Relaxed structures from a DFT study of interstitial O near the interface of amorphous ZrO2 on amorphous Al2O3

They can include metastable forms and reference structures, such as a clean host or a free molecule. Learned potentials proposed many of the starting structures, and made any amorphous part.

A periodic cell (Al52O159Zr40), relaxed in r2SCAN:
251
Lattice="11 0 0 0 11 0 0 0 23.5601" pbc="T T T"
O 0.75 4.499 0.104
Zr 0.053 6.528 0.18
Zr 1.147 9.467 0.305
Zr 4.642 2.222 0.41
O 2.342 0.136 0.463
O 9.637 3.068 0.504
O 3.883 5.34 0.472
O 6.999 7.167 0.488
Zr 8.134 1.777 0.788
O 9.919 8.146 1.003
Zr 7.965 8.839 1.026
Zr 4.449 9.972 1.001
O 8.545 10.884 1.337
O 4.365 7.714 1.406
O 1.404 7.62 1.457
O 0.887 1.914 1.614
O 7.498 4.92 1.563
O 6.251 9.745 1.769
Zr 5.441 5.7 1.895
O 4.321 0.997 1.962
O 5.041 3.589 1.991
O 10.248 5.752 2.086
Zr 0.074 3.775 2.162
O 0.592 9.947 2.233
O 6.965 1.569 2.543
O 3.179 9.783 2.578
Zr 2.025 0.558 2.74
Zr 10.68 8.126 2.931
O 1.7 4.293 3.053
O 8.497 8.935 3.09
Zr 3.007 7.838 3.205
O 3.99 6.068 3.34
O 6.742 6.664 3.329
Zr 8.411 5.336 3.36
Zr 7.413 10.73 3.371
Zr 5.177 2.255 3.57
O 9.6 3.559 3.6
O 1.273 6.977 3.97
O 3.288 1.506 4.106
O 7.073 3.89 4.148
O 9.037 0.621 4.24
O 9.508 6.966 4.32
O 0.96 0.729 4.458
O 6.125 9.61 4.507
O 4.494 3.805 4.633
Zr 2.774 4.902 4.637
O 0.048 9.021 4.8
Zr 7.515 7.913 4.885
Zr 8.43 2.447 4.999
O 3.467 8.456 5.032
O 6.466 1.514 5.149
Zr 10.409 10.773 5.561
O 1.82 3.382 5.65
O 7.649 5.953 5.651
Zr 0.199 7.133 5.78
O 8.615 9.459 5.752
Zr 6.059 4.541 5.882
Zr 2.329 1.375 5.968
O 4.428 5.907 5.989
Zr 4.775 9.403 6.18
O 4.152 0.386 6.319
O 10.082 1.916 6.268
O 1.815 5.912 6.258
O 10.31 5.389 6.419
O 6.465 8.256 6.635
O 7.868 3.463 6.67
O 1.3 10.825 6.783
O 4.916 3.242 7.116
Zr 0.782 4.148 7.269
O 4.132 5.839 7.395
Zr 5.744 1.368 7.46
O 0.911 8.101 7.454
O 7.762 0.764 7.593
Zr 8.552 5.354 7.594
O 9.914 10.486 7.622
Zr 7.846 9.527 7.66
O 1.625 2.328 7.919
O 6.545 5.247 7.908
O 8.933 7.502 7.929
O 3.642 8.83 7.998
O 5.829 10.291 7.981
Zr 2.623 7.054 8.088
Zr 9.473 1.636 8.232
O 10.028 3.751 8.418
Zr 0.698 9.945 8.507
O 1.399 5.432 8.704
O 4.011 1.02 8.945
Zr 5.078 4.327 8.916
O 6.155 2.48 9.178
O 0 0.805 9.518
O 8.609 5.576 9.642
O 8.431 9.491 9.64
Zr 4.306 10.071 9.589
O 4.096 6.046 9.701
Zr 2.217 1.791 9.82
O 3.232 3.645 9.777
O 2.169 10.476 9.879
Zr 9.413 7.503 9.988
O 8.913 2.201 10.127
O 0.038 8.758 10.079
O 2.22 7.42 10.185
O 5.782 8.532 10.21
Zr 9.613 4.075 10.638
Zr 2.165 5.279 10.595
O 0.847 3.674 10.691
O 5.791 0.018 10.758
O 5.625 4.122 11.026
Zr 5.541 1.992 11.052
O 10.633 6.091 11.141
Zr 4.544 7.295 11.222
Zr 7.254 9.702 11.257
Zr 10.153 0.859 11.462
O 3.641 1.653 11.486
O 3.629 9.112 11.49
Zr 1.518 8.972 11.604
O 8.401 7.899 11.659
O 1.236 1.418 11.821
O 8.204 0.393 11.989
O 8.271 4.49 12.192
O 10.14 2.73 12.295
Al 6.545 4.828 12.287
O 3.193 5.997 12.27
O 6.187 6.572 12.278
O 10.913 10.11 12.322
Al 0.848 3.157 12.417
Al 2.703 1.226 12.944
O 6.43 2.158 12.902
Al 10.757 6.3 12.903
O 1.111 7.492 13.065
O 0.668 4.795 13.23
Al 7.544 7.391 13.182
O 6.912 9.131 13.227
O 2.089 10.462 13.422
Al 8.093 1.398 13.53
O 2.214 2.922 13.563
O 9.098 6.363 13.736
O 4.217 0.655 13.838
O 9.791 0.758 13.894
Al 2.713 6.641 13.867
O 6.607 4.633 14.059
Al 0.296 10.693 14.07
Al 8.396 4.585 14.161
O 3.56 8.212 14.17
Al 5.591 1.577 14.369
Al 3.566 10.032 14.448
O 8.632 2.854 14.49
O 6.995 0.527 14.727
O 4.359 5.882 14.691
Al 1.518 4.096 14.856
O 6.76 7.308 14.941
Al 6.836 9.763 14.876
O 0.853 1.214 15.069
Al 10.211 2.137 15.103
Al 4.912 7.546 15.21
Al 5.388 4.631 15.314
O 1.918 5.844 15.282
O 10.808 9.652 15.412
O 10.827 3.842 15.508
O 5.174 9.52 15.48
O 5.198 2.83 15.568
O 8.216 9.194 15.824
O 8.421 5.22 15.98
O 3.041 10.796 15.971
Al 8.202 7.314 16.081
Al 2.172 1.339 16.23
O 2.378 3.198 16.18
O 9.974 7.089 16.398
O 9.654 1.229 16.516
Al 9.327 10.428 16.537
Al 10.231 5.193 16.626
Al 0.047 8.461 16.695
O 4.307 7.371 16.869
Al 2.237 6.253 17.017
O 5.84 4.896 17.064
Al 4.34 10.297 17.178
Al 5.487 2.403 17.33
O 1.619 7.927 17.344
O 5.276 0.732 17.483
Al 7.626 4.663 17.511
O 7.231 2.851 17.55
O 0.69 5.524 17.577
Al 8.507 1.665 17.744
O 7.361 7.154 17.67
O 10.331 9.693 17.825
O 8.006 10.989 17.778
O 2.437 1.54 17.939
Al 2.504 3.381 17.97
Al 5.618 7.619 17.998
O 9.554 4.356 18.105
O 3.162 5.18 18.092
O 5.532 9.339 18.211
O 2.972 10.067 18.401
O 4.366 3.156 18.568
Al 4.872 4.971 18.621
Al 2.127 8.657 18.877
Al 6.887 10.239 18.868
O 1.129 3.55 19.137
Al 0.114 5.061 19.248
O 9.152 2.03 19.313
O 7.606 5.12 19.258
O 5.307 6.568 19.343
Al 2.657 0.505 19.441
Al 8.039 6.958 19.426
Al 10.672 10.364 19.428
O 9.769 6.824 19.647
O 7.693 8.85 19.65
O 0.833 0.617 19.744
Al 8.793 3.814 19.76
O 0.674 8.974 19.845
O 1.109 6.21 20.247
O 3.036 7.903 20.163
O 6.689 0.412 20.253
Al 0.952 2.298 20.37
O 5.319 4.405 20.418
O 2.71 1.998 20.466
Al 3.944 3.203 20.57
Al 0.01 7.547 20.624
O 9.428 10.754 20.582
Al 8.258 1.251 20.692
O 10.221 4.218 20.738
O 3.725 10.639 20.756
O 7.793 2.997 20.996
Al 2.696 6.299 21.016
Al 5.781 6.042 21.104
O 7.294 6.967 21.134
O 2.966 4.526 21.345
Al 7.245 8.699 21.346
Al 3.966 8.894 21.331
Al 5.269 0.283 21.422
O 5.033 2.204 21.58
O 5.658 9.358 21.639
Al 6.36 3.427 21.81
O 4.396 6.924 21.869
O 0.428 2.396 22.079
O 0.108 8.067 22.325
Al 9.481 10.606 22.342
O 8.443 1.008 22.466
Al 10.343 3.84 22.547
O 6.439 5.039 22.513
O 8.356 9.265 22.58
O 2.046 6.39 22.746
O 9.425 5.493 22.931
O 3.168 8.868 23.021
O 0.043 10.933 23.037
Al 2.521 4.535 23.119
O 5.14 0.327 23.207
Al 1.281 1.52 23.439
O 2.768 2.763 23.418
O 6.578 2.689 23.472
Al 7.755 5.665 23.497
Al 3.564 7.064 23.496

A periodic cell (Al52O159Zr40), relaxed in r2SCAN:
251
Lattice="11 0 0 0 11 0 0 0 23.5601" pbc="T T T"
O 0.748 4.501 0.094
Zr 0.049 6.525 0.184
Zr 1.178 9.492 0.306
O 2.355 0.172 0.4
Zr 4.625 2.231 0.424
O 3.914 5.333 0.432
O 9.631 3.06 0.501
O 6.976 7.152 0.486
Zr 8.114 1.789 0.799
O 9.857 8.081 1.021
Zr 7.945 8.822 1.026
Zr 4.452 9.978 0.955
O 8.502 10.889 1.339
O 4.372 7.715 1.371
O 1.361 7.634 1.473
O 0.887 1.909 1.604
O 7.498 4.907 1.561
O 6.226 9.718 1.786
Zr 5.441 5.719 1.885
O 4.319 0.995 1.97
O 5.023 3.599 2.01
O 10.245 5.715 2.088
Zr 0.046 3.762 2.169
O 0.531 9.977 2.2
O 3.072 9.768 2.408
O 6.955 1.592 2.593
Zr 2.017 0.571 2.73
Zr 10.671 8.146 2.923
O 1.678 4.269 3.055
Zr 2.99 7.837 3.135
O 8.509 8.954 3.096
O 3.938 6.049 3.25
O 6.757 6.675 3.318
Zr 7.387 10.72 3.349
Zr 8.397 5.33 3.361
Zr 5.159 2.304 3.598
O 9.573 3.534 3.612
O 1.296 6.938 3.994
O 3.283 1.531 4.104
O 7.054 3.914 4.175
O 8.961 0.605 4.328
O 9.521 6.96 4.312
O 0.957 0.725 4.451
Zr 2.735 4.941 4.615
O 6.189 9.63 4.568
O 4.465 3.868 4.689
O 3.499 8.645 4.83
O 0.091 9.027 4.777
Zr 7.548 7.929 4.891
Zr 8.392 2.457 5.04
O 6.382 1.624 5.246
O 1.807 3.392 5.648
Zr 10.415 10.765 5.576
O 7.642 5.97 5.677
Zr 0.197 7.138 5.769
O 8.726 9.379 5.801
Zr 6.027 4.576 5.929
O 4.462 6.013 5.884
Zr 2.341 1.371 5.969
O 4.127 0.342 6.338
O 10.076 1.948 6.286
O 1.85 5.91 6.297
Zr 4.735 9.246 6.267
O 10.299 5.418 6.457
O 7.845 3.511 6.71
O 6.55 8.281 6.655
O 4.269 7.06 6.831
O 1.291 10.834 6.779
O 4.871 3.265 7.198
Zr 0.762 4.126 7.263
Zr 5.704 1.324 7.423
O 7.757 0.755 7.548
O 0.886 8.096 7.455
Zr 8.517 5.374 7.604
Zr 7.87 9.539 7.67
O 9.942 10.504 7.653
O 1.63 2.333 7.929
O 6.42 5.309 7.91
O 8.927 7.491 7.969
O 5.808 10.275 8.008
Zr 2.605 7.067 8.055
O 3.443 8.979 8.079
Zr 9.469 1.623 8.24
O 10.02 3.747 8.436
Zr 0.757 9.955 8.521
O 1.421 5.425 8.683
O 3.98 1.023 8.954
Zr 5.138 4.218 9.009
O 6.174 2.399 9.222
O 0.017 0.814 9.53
O 4.098 6.029 9.494
Zr 4.278 10.103 9.627
O 8.569 5.559 9.653
O 8.454 9.501 9.655
Zr 2.208 1.799 9.84
O 3.244 3.649 9.8
Zr 9.427 7.497 9.991
O 2.153 10.505 9.975
O 8.91 2.182 10.135
O 0.072 8.739 10.07
O 2.27 7.401 10.212
O 5.791 8.523 10.179
Zr 9.603 4.063 10.637
Zr 2.159 5.267 10.574
O 0.851 3.665 10.689
O 5.778 10.985 10.818
Zr 5.577 1.941 11.118
O 5.627 4.087 11.069
O 10.633 6.072 11.13
Zr 4.535 7.264 11.103
Zr 7.263 9.681 11.261
Zr 10.158 0.851 11.471
O 3.657 1.651 11.499
O 3.655 9.074 11.496
Zr 1.538 8.969 11.612
O 8.402 7.883 11.655
O 1.239 1.423 11.844
O 8.202 0.389 11.999
O 8.265 4.481 12.198
O 3.236 5.969 12.232
O 10.141 2.73 12.294
Al 6.544 4.837 12.308
O 6.172 6.571 12.251
O 10.92 10.1 12.328
Al 0.851 3.156 12.423
Al 10.762 6.291 12.896
Al 2.711 1.228 12.956
O 6.449 2.15 12.952
O 1.128 7.468 13.048
O 0.675 4.791 13.227
Al 7.534 7.378 13.173
O 6.934 9.124 13.232
O 2.101 10.456 13.422
Al 8.104 1.383 13.552
O 2.226 2.928 13.567
O 9.102 6.355 13.732
O 4.231 0.649 13.844
Al 2.74 6.619 13.838
O 9.803 0.754 13.898
O 6.616 4.633 14.073
Al 0.306 10.688 14.072
Al 8.406 4.577 14.165
O 3.551 8.202 14.183
Al 5.602 1.555 14.407
O 8.643 2.847 14.502
Al 3.573 10.02 14.451
O 4.37 5.868 14.678
O 7.011 0.507 14.753
Al 1.53 4.098 14.858
O 6.762 7.306 14.938
Al 6.846 9.741 14.884
O 0.867 1.212 15.066
Al 10.225 2.134 15.109
Al 4.91 7.536 15.202
Al 5.392 4.62 15.322
O 1.936 5.842 15.271
O 10.815 9.652 15.416
O 10.837 3.841 15.509
O 5.179 9.51 15.48
O 5.206 2.819 15.588
O 8.226 9.183 15.836
O 8.429 5.219 15.981
O 3.054 10.799 15.971
Al 8.21 7.304 16.076
Al 2.18 1.339 16.231
O 2.386 3.197 16.18
O 9.982 7.084 16.393
O 9.672 1.228 16.524
Al 9.332 10.426 16.543
Al 10.241 5.193 16.625
Al 0.051 8.458 16.696
O 4.306 7.354 16.862
Al 2.254 6.258 17.006
O 5.846 4.894 17.068
Al 4.341 10.295 17.183
Al 5.498 2.396 17.349
O 1.623 7.928 17.341
O 5.293 0.721 17.501
Al 7.633 4.669 17.516
O 7.241 2.852 17.562
O 0.702 5.527 17.572
Al 8.524 1.67 17.749
O 7.367 7.148 17.665
O 10.335 9.687 17.831
O 8.014 10.995 17.779
O 2.444 1.542 17.939
Al 2.506 3.384 17.969
Al 5.621 7.611 17.987
O 9.56 4.363 18.107
O 3.166 5.178 18.09
O 5.529 9.329 18.207
O 2.969 10.07 18.4
O 4.368 3.152 18.571
Al 4.875 4.967 18.621
Al 2.12 8.661 18.874
Al 6.878 10.252 18.855
O 1.128 3.553 19.131
Al 0.119 5.068 19.245
O 9.165 2.034 19.321
O 7.611 5.125 19.265
O 5.315 6.565 19.334
Al 2.656 0.508 19.441
Al 8.044 6.969 19.423
Al 10.668 10.363 19.435
O 9.773 6.839 19.646
O 7.691 8.863 19.64
O 0.83 0.619 19.737
Al 8.796 3.818 19.765
O 0.676 8.978 19.856
O 3.041 7.905 20.149
O 6.692 0.419 20.249
O 1.108 6.218 20.25
Al 0.944 2.3 20.362
O 5.318 4.405 20.413
O 2.703 2.001 20.468
Al 3.939 3.207 20.57
Al 0.009 7.553 20.636
O 9.427 10.755 20.594
Al 8.262 1.253 20.698
O 10.224 4.228 20.736
O 3.737 10.648 20.745
O 7.794 2.997 20.999
Al 2.7 6.304 21.005
Al 5.798 6.04 21.088
O 7.3 6.982 21.126
O 2.96 4.533 21.333
Al 7.247 8.713 21.337
Al 3.975 8.901 21.309
Al 5.274 0.297 21.418
O 5.03 2.209 21.576
O 5.661 9.368 21.644
Al 6.357 3.427 21.81
O 4.41 6.926 21.84
O 0.416 2.397 22.069
O 0.103 8.07 22.341
Al 9.474 10.609 22.356
O 8.434 1.013 22.476
Al 10.34 3.843 22.545
O 6.457 5.041 22.494
O 8.346 9.267 22.589
O 2.058 6.401 22.748
O 9.423 5.49 22.93
O 3.181 8.869 22.995
O 0.039 10.927 23.039
Al 2.522 4.546 23.11
O 5.166 0.349 23.204
Al 1.279 1.537 23.423
O 2.764 2.781 23.412
O 6.561 2.702 23.484
Al 7.756 5.659 23.5
Al 3.598 7.059 23.459

A periodic cell (Al52O159Zr40, charge +1, net moment 1 μB), relaxed in r2SCAN:
251
Lattice="11 0 0 0 11 0 0 0 23.5601" pbc="T T T"
O 0.743 4.487 0.085
Zr 0.061 6.516 0.162
Zr 1.148 9.455 0.287
Zr 4.619 2.216 0.418
O 2.343 0.132 0.46
O 9.621 3.066 0.492
O 3.903 5.323 0.462
O 6.99 7.142 0.479
Zr 8.111 1.796 0.795
O 9.918 8.133 0.98
Zr 7.968 8.794 0.982
Zr 4.439 9.968 0.988
O 8.512 10.89 1.335
O 4.36 7.704 1.402
O 1.395 7.614 1.468
O 0.857 1.89 1.6
O 7.497 4.903 1.552
O 6.249 9.692 1.74
Zr 5.445 5.704 1.895
O 4.343 0.988 1.976
O 5.024 3.588 2.03
Zr 0.05 3.755 2.123
O 10.254 5.747 2.077
O 0.576 9.937 2.213
O 3.169 9.78 2.568
Zr 1.997 0.545 2.728
O 6.986 1.588 2.661
Zr 10.675 8.105 2.91
O 1.709 4.258 2.978
O 8.53 8.905 3.066
Zr 3.004 7.83 3.18
Zr 8.41 5.344 3.342
O 3.975 6.059 3.321
O 6.769 6.687 3.303
Zr 7.436 10.683 3.269
Zr 5.13 2.29 3.6
O 9.618 3.537 3.594
O 1.3 6.901 3.978
O 3.237 1.553 4.089
O 7.125 3.925 4.136
O 9.523 6.946 4.327
O 8.932 0.575 4.358
O 0.928 0.71 4.449
O 6.173 9.738 4.541
Zr 2.691 4.903 4.565
O 4.456 3.862 4.688
O 0.098 9.008 4.763
Zr 7.532 7.901 4.9
Zr 8.461 2.454 5
O 3.519 8.444 4.998
O 6.316 1.916 5.394
O 1.739 3.399 5.611
Zr 10.408 10.736 5.581
O 7.6 5.961 5.683
Zr 0.214 7.137 5.762
O 8.709 9.343 5.801
Zr 6.122 4.349 5.936
O 4.489 5.907 5.928
Zr 2.282 1.395 5.958
Zr 4.761 9.432 6.185
O 4.126 0.405 6.285
O 10.105 1.927 6.267
O 1.88 5.927 6.287
O 10.311 5.442 6.464
O 6.468 8.312 6.615
O 7.963 3.501 6.699
O 1.283 10.826 6.786
O 4.419 6.636 7.01
O 4.806 3.295 7.254
Zr 0.762 4.143 7.276
O 7.734 0.779 7.55
Zr 5.681 1.369 7.485
O 0.872 8.116 7.459
Zr 8.525 5.405 7.608
O 9.898 10.52 7.64
Zr 7.845 9.547 7.672
O 1.639 2.349 7.906
O 6.473 5.207 7.904
O 8.878 7.517 7.973
O 3.553 8.911 8.002
O 5.799 10.308 7.986
Zr 2.563 7.111 8.067
Zr 9.439 1.66 8.223
O 10.034 3.766 8.436
Zr 0.686 9.99 8.542
O 1.424 5.441 8.681
O 3.956 1.009 8.914
Zr 5.128 4.25 9.049
O 6.16 2.419 9.25
O 10.998 0.838 9.513
O 4.114 6.055 9.525
O 8.437 9.524 9.649
Zr 4.276 10.087 9.6
O 8.574 5.579 9.656
Zr 2.216 1.811 9.828
O 3.225 3.665 9.816
O 2.148 10.492 9.928
Zr 9.407 7.511 10.001
O 8.902 2.207 10.129
O 0.047 8.757 10.076
O 2.241 7.425 10.164
O 5.796 8.533 10.17
Zr 9.602 4.08 10.645
Zr 2.14 5.288 10.582
O 0.836 3.685 10.681
O 5.768 10.994 10.771
O 5.608 4.089 11.103
O 10.632 6.093 11.129
Zr 4.554 7.278 11.127
Zr 5.595 1.942 11.158
Zr 7.252 9.703 11.263
Zr 10.144 0.875 11.472
O 3.667 1.642 11.478
O 3.647 9.082 11.473
Zr 1.528 8.984 11.613
O 8.399 7.908 11.661
O 1.247 1.435 11.816
O 8.179 0.419 11.994
O 8.263 4.486 12.201
O 3.223 6.004 12.221
O 10.148 2.743 12.295
Al 6.543 4.843 12.327
O 6.182 6.58 12.255
O 10.919 10.123 12.316
Al 0.858 3.166 12.413
Al 2.715 1.233 12.942
Al 10.762 6.303 12.898
O 6.446 2.163 12.983
O 1.124 7.488 13.04
O 0.692 4.808 13.21
Al 7.539 7.394 13.182
O 6.922 9.139 13.229
O 2.101 10.463 13.408
Al 8.098 1.389 13.569
O 2.23 2.931 13.555
O 9.103 6.365 13.728
O 4.235 0.651 13.831
Al 2.738 6.63 13.84
O 9.8 0.763 13.886
O 6.619 4.643 14.087
Al 0.305 10.698 14.069
Al 8.408 4.584 14.177
O 3.556 8.21 14.169
Al 5.596 1.553 14.43
Al 3.573 10.027 14.446
O 8.644 2.853 14.506
O 4.37 5.874 14.666
O 7.009 0.507 14.764
Al 1.534 4.105 14.852
O 6.763 7.32 14.937
Al 6.842 9.74 14.891
O 0.866 1.219 15.057
Al 10.227 2.143 15.106
Al 4.909 7.541 15.201
Al 5.384 4.624 15.327
O 1.937 5.85 15.267
O 10.817 9.657 15.408
O 10.837 3.855 15.493
O 5.173 9.512 15.482
O 5.195 2.823 15.598
O 8.229 9.186 15.835
O 8.431 5.228 15.982
O 3.054 10.807 15.964
Al 8.213 7.309 16.081
Al 2.177 1.344 16.228
O 2.382 3.2 16.176
O 9.986 7.089 16.391
O 9.671 1.232 16.517
Al 9.332 10.43 16.541
Al 10.245 5.201 16.624
Al 0.056 8.463 16.691
O 4.301 7.349 16.859
Al 2.26 6.261 17.006
O 5.843 4.9 17.07
Al 4.34 10.296 17.18
O 1.626 7.93 17.341
Al 5.497 2.396 17.356
O 5.299 0.719 17.501
Al 7.63 4.674 17.513
O 7.239 2.857 17.557
O 0.708 5.525 17.568
Al 8.521 1.674 17.742
O 7.362 7.143 17.665
O 10.337 9.69 17.823
O 8.015 10.999 17.777
O 2.446 1.543 17.936
Al 2.505 3.386 17.965
Al 5.616 7.607 17.987
O 9.563 4.367 18.105
O 3.168 5.176 18.09
O 5.527 9.326 18.201
O 2.973 10.069 18.398
O 4.369 3.149 18.578
Al 4.875 4.966 18.624
Al 6.872 10.255 18.847
Al 2.127 8.66 18.875
O 1.133 3.549 19.133
Al 0.121 5.06 19.237
O 9.152 2.039 19.317
O 7.608 5.123 19.264
O 5.307 6.565 19.34
Al 2.654 0.505 19.438
Al 8.041 6.966 19.42
Al 10.668 10.364 19.426
O 9.77 6.836 19.643
O 7.687 8.863 19.632
O 0.83 0.617 19.733
Al 8.793 3.819 19.761
O 0.676 8.98 19.848
O 1.109 6.207 20.249
O 3.035 7.901 20.16
O 6.686 0.414 20.254
Al 0.947 2.295 20.36
O 5.32 4.4 20.418
O 2.705 1.993 20.472
Al 3.941 3.198 20.565
Al 0.014 7.549 20.616
O 9.427 10.766 20.585
Al 8.254 1.256 20.693
O 10.225 4.222 20.731
O 3.724 10.637 20.756
O 7.8 3.001 21.012
Al 2.7 6.294 21.007
Al 5.79 6.041 21.092
O 7.295 6.979 21.128
O 2.966 4.521 21.343
Al 7.241 8.713 21.323
Al 3.968 8.892 21.323
Al 5.265 0.284 21.422
O 5.028 2.202 21.587
O 5.657 9.363 21.649
Al 6.351 3.426 21.806
O 4.403 6.921 21.86
O 0.414 2.384 22.07
O 0.126 8.063 22.323
Al 9.477 10.618 22.34
O 8.431 1.014 22.481
Al 10.338 3.833 22.525
O 6.444 5.036 22.501
O 8.357 9.267 22.567
O 2.057 6.382 22.752
O 9.428 5.489 22.924
O 3.171 8.862 23.021
O 0.041 10.928 23.037
Al 2.523 4.527 23.113
O 5.134 0.332 23.212
Al 1.268 1.505 23.424
O 2.752 2.756 23.424
O 6.555 2.696 23.496
Al 7.758 5.645 23.485
Al 3.582 7.051 23.482
